First-principles data

Task: estimate the ωB97M-V/SMD//B3LYP-D4 result for the first intermediate of the wet-etch step in which aqueous HF breaks the Si-N bond of the silicon nitride cluster Si(NH2)2F-NHSiH3 (3 further explicit waters, etchant at 1 mol/L, associative path; at this point: adduct).
Answer: Wiberg bond order between the central Si and the leaving N 0.77, intrinsic atomic orbital partial charge on the central silicon atom 1.86 e and partial charge on the leaving nitrogen from intrinsic atomic orbital analysis -1.19 e

Q: What does ωB97M-V/SMD//B3LYP-D4 give for aqueous Si(OH)2-NH in the ring Si(OH)2NH(SiH2NH) (starting species, no attack yet on the dash-marked bond)?
A: The Wiberg bond order between the central Si and the leaving N is 0.76, the intrinsic atomic orbital partial charge on the central silicon atom is 1.85 e, the partial charge on the leaving nitrogen from intrinsic atomic orbital analysis is -1.22 e, the HOMO energy level (E_HOMO) is -9.470 eV and the orbital energy of the possibly diffuse LUMO is 0.743 eV.

Q: What does ωB97M-V/SMD//B3LYP-D4 give for the first intermediate in the aqueous cleavage of the Si-N bond of SiH(NH2)2-NHSiH3 (a cluster model of hydrogen-rich nitride or polysilazane) by OH⁻ (3 further explicit waters, etchant at 1 mol/L, associative path; at this point: adduct)?
A: The Wiberg bond order between the central Si and the leaving N is 0.69, the intrinsic atomic orbital partial charge on the central silicon atom is 1.50 e, the partial charge on the leaving nitrogen from intrinsic atomic orbital analysis is -1.18 e and the new-bond Si–O Wiberg index is 0.49.

Q: What does ωB97M-V/SMD//B3LYP-D4 give for the second intermediate in the aqueous cleavage of the Si-N bond of Si(NH2)2-NH in the ring Si(NH2)2NH(SiH2NH)2 (a cluster model of silicon nitride) by HF2⁻ (3 further explicit waters, etchant at 1 mol/L, associative path; at this point: adduct)?
A: The Wiberg bond order between the central Si and the leaving N is 0.43, the intrinsic atomic orbital partial charge on the central silicon atom is 1.77 e, the partial charge on the leaving nitrogen from intrinsic atomic orbital analysis is -0.98 e and the new-bond Si–F Wiberg index is 0.48.